With PBE, we obtain for Mn₃Sb₂Ta₃ in Pmm2, no. 25 (biaxially strained by +1.2% in the (010) plane) a volume of 16.9 Å³ per atom.
With PBEsol, we obtain for Al₂CaO₆Zr in R32, no. 155 a theoretical smallest direct gap of 3.722 eV.
Calculations on L12 Ni₃Pt in Pm3̄m, no. 221 with revTPSS yield a volume of 11.7 Å³ per atom.
Calculations on Zr3TiSe8 in Pmm2 with PBEsol yield a volume of 25.7 Å³ per atom.
Calculations on B₂Ir₃Nd in P6/mmm, no. 191 (+2.4% strain applied along the [112̄0] axis) with PBEsol yield a density of states within about 0.2 eV of the Fermi level of 1.317 states/eV per atom, a spin polarisation near the Fermi level of 87.96 %, a largest spin moment on one atom of 3.119 μB, an energy relative to the unstrained cell of 7.390 meV/atom and a uniaxial stress, positive in tension of 7.362 GPa.
With LDA, we obtain for Pb4SnS3Te2 in I4mm (-1% uniaxial strain along [110]) a mean transverse strain of 0.099 %.
Calculations on HfZrO4 in Cmmm with r²SCAN yield a theoretical band gap of 4.14 eV.
With PBEsol, we obtain for Ni₂PdPtSi₄ in Pm, no. 6 (biaxially strained by +2% in the (001) plane) a density of states within about 0.2 eV of the Fermi level of 0.275 states/eV per atom.
In the lab, unstrained BaTiO3 (P4mm) shows an electron mass of 6.5 m_e. Calculations on tetragonal barium titanate in P4mm, no. 99 (-0.8% strain applied along the [001] axis) with PBE yield a mean electron effective mass of 0.65 electron masses.
Calculations on α-NaS in P-62m (+3% uniaxial strain along [11-20], other dimensions held) with GLLB-SC yield a theoretical band gap of 2.11 eV.
Calculations on H₂HgO₄Si in Pm, no. 6 with MACE-MPA-0 (machine-learned potential) (remark: without LO-TO splitting) yield a highest zone-center phonon frequency of 3127 cm⁻¹.
With r²SCAN, we obtain for tungsten trioxide in Cmcm, no. 63 (+3.6% axial strain along [001] at fixed cross-section) (remark: doubtful) a hole mass (harmonic mean over directions) of 1.683 m_e.
With PBE+D3(BJ), we obtain for hafnium ditelluride in P3̄m1, no. 164 (under 6 GPa) a resistivity times mean free path, ρλ (in the basal plane) of 16.67 10⁻¹⁶ Ω m² and a resistivity times mean free path, ρλ (along c) of 53.37 10⁻¹⁶ Ω m².
With PBEsol, we obtain for Co2NiCu in Imm2 (+2.4% shear strain between [100] and [010]) a net magnetic moment of 0.96 μB per atom.
Calculations on a 2D sheet of Se₄TaW with PBEsol yield a work function of 5.34 eV.
Experiment gives unstrained ZnS (wurtzite, P63mc) a hole mass of 0.6 m_e. Calculations on 15R-zinc sulfide (under +6.75% shear between [112̄0] and [11̄00]) with PBE yield a hole mass (harmonic mean over directions) of 0.441 m_e, an energy relative to the unstrained cell of 8.517 meV/atom and a shear stress of 2.061 GPa.
Calculations on Al₂AsGaN₂ in P3m1, no. 156 with PET-OMat-S (machine-learned potential) yield an elastic constant C44 of 63.99 GPa, a Poisson's ratio (Hill average) of 0.274, a Vickers hardness (empirical estimate) of 9.207 GPa, a longitudinal speed of sound in a polycrystal of 6.737 km/s, a transverse speed of sound in a polycrystal of 3.756 km/s and an elastic Debye temperature of 510.5 K.
Calculations on In5Sn in R32 with PBE yield a formation energy of 0.02 eV per atom.
Calculations on AlHf₂N₃Ti₂ in P3̄m1, no. 164 (biaxially strained by +1.5% in the (0001) plane) with WC yield a density of states within about 0.4 eV of the Fermi level of 0.307 states/eV per atom.
Calculations on AlB₃Sb₄ in P4̄3m, no. 215 (under +2.25% shear between [001] and [110]) with B3PW91 yield a theoretical smallest direct gap of 0.868 eV.
Calculations on GeN₂OSi in P2₁, no. 4 (biaxially strained by +1.5% in the (100) plane) with PBE yield a mean electron effective mass of 0.41 electron masses.
With PET-OMAD-S (machine-learned potential), we obtain for BaIPPb in Pmm2, no. 25 (remark: without LO-TO splitting) a highest zone-center phonon frequency of 261 cm⁻¹.
Calculations on In₈SSe₆W in P3m1, no. 156 with LDA yield a density of states within about 0.4 eV of the Fermi level of 0.324 states/eV per atom.
Calculations on CuCdPI in Pmm2 (at 1 GPa) with LDA yield a density of states within about 0.2 eV of the Fermi level of 0.452 states/eV per atom and a mean Fermi velocity of 4.352 10⁵ m/s.
With SCC-DFTB (tight binding), we obtain for 4H-silver (+0.75% strain applied along the [11̄00] axis) (remark: without LO-TO splitting) a highest zone-center phonon frequency of 105 cm⁻¹.
With PBE+D3(BJ), we obtain for ordered SnS₁.₆Se₀.₄ in P3̄m1, no. 164 (P3̄m1-ordered, unlike-pair fraction 20%) a hole mass (harmonic mean over directions) of 0.556 m_e and an energy relative to the P3m1 order of 0.126 meV/atom.
With PET-OMAD-S+D3(BJ) (machine-learned potential), we obtain for ordered CdSe₀.₅Te₀.₅ in P4̄m2, no. 115 (remark: without LO-TO splitting) a highest zone-center phonon frequency of 182 cm⁻¹.
Calculations on Co3Pt2Cu3 in P4mm (-3% biaxial strain in the (001) plane) with AM05 yield a theoretical band gap of 0.00 eV.
With GW (G0W0@PBE), we obtain for C₂SiTi in R3m, no. 160 a theoretical band gap of 1.78 eV.
With PET-OMat-S (machine-learned potential), we obtain for RuNiAl2 in P4/mmm (-0.5% uniaxial strain along [100]) (remark: without LO-TO splitting) a highest zone-center phonon frequency of 378 cm⁻¹.
Calculations on HfO₆RuSr₂ in P4/mbm, no. 127 with PBE (remark: doubtful: it includes the strain energy of another functional's geometry) yield an energy relative to the I4/m order of 17.44 meV/atom.
Calculations on BiGe₂SbTe₅ in Cm, no. 8 with PBEsol yield a volume of 30.5 Å³ per atom.